Compound	Space group	System	Theory	Result
Rh$_3$P$_2$	P-4m2, tetragonal	-	HSEsol	density of states within about 0.2 eV of the Fermi level 0.326 states/eV per atom
TiCu2Al	Fm-3m	+1.5% uniaxial strain along [110]	vdW-DF2	density of states within about 0.2 eV of the Fermi level 0.488 states/eV per atom; mean Fermi velocity 4.362 10⁵ m/s; energy relative to the unstrained cell 0.983 meV/atom; uniaxial stress, positive in tension 1.690 GPa
AgCu$_2$AsTe$_4$	I-42m, tetragonal	-	GGA-PBEsol	density of states within about 0.2 eV of the Fermi level 0.310 states/eV per atom
cubic Laves phase TiCo$_2$	-	+2% biaxial strain in the (110) plane	MS-PBEl	density of states within about 0.2 eV of the Fermi level 1.397 states/eV per atom; energy relative to the unstrained cell 11.71 meV/atom; mean in-plane stress, positive in tension 7.694 GPa
η-AuSn$_4$	Ccce, orthorhombic	-1.6% uniaxial strain along [001]	GGA-PBEsol	density of states within about 0.2 eV of the Fermi level 0.440 states/eV per atom; energy relative to the unstrained cell 1.329 meV/atom; uniaxial stress, positive in tension -1.008 GPa
PtNiCuAl$_3$	P4mm, tetragonal	-	r2SCAN-L	density of states within about 0.2 eV of the Fermi level 0.309 states/eV per atom
Ga$_4$NP$_2$Sb	P3m1, trigonal	+1% uniaxial strain along [1-100]	vdW-DF2	density of states within about 0.2 eV of the Fermi level 0.114 states/eV per atom
Co$_7$Ag	Fm-3m, cubic	-	LDA (VWN)	density of states within about 0.2 eV of the Fermi level 1.300 states/eV per atom; spin polarisation near the Fermi level -76.88 %; largest spin moment on one atom 1.672 μB
Cd2Zn	C2/m	-	mTASK	density of states within about 0.2 eV of the Fermi level 0.260 states/eV per atom
TaW4	R-3m	+2% biaxial strain in the (11-20) plane, other dimensions held	HISS	density of states within about 0.2 eV of the Fermi level 0.297 states/eV per atom; energy relative to the unstrained cell 28.14 meV/atom; mean in-plane stress, positive in tension 13.06 GPa
Sr$_2$RuGa	R3m, rhombohedral	+0.75% biaxial strain in the (0001) plane	r²SCAN	density of states within about 0.2 eV of the Fermi level 0.791 states/eV per atom; mean Fermi velocity 3.882 10⁵ m/s; energy relative to the unstrained cell 1.334 meV/atom; mean in-plane stress, positive in tension 0.793 GPa
LaTi$_2$Ni	P4/mmm, tetragonal	-	GGA-PBEsol	density of states within about 0.2 eV of the Fermi level 1.274 states/eV per atom; shear modulus (Hill average) 36.71 GPa; Young's modulus (Hill average) 95.91 GPa; elastic constant C11 134.3 GPa; elastic constant C12 75.88 GPa; elastic constant C13 51.30 GPa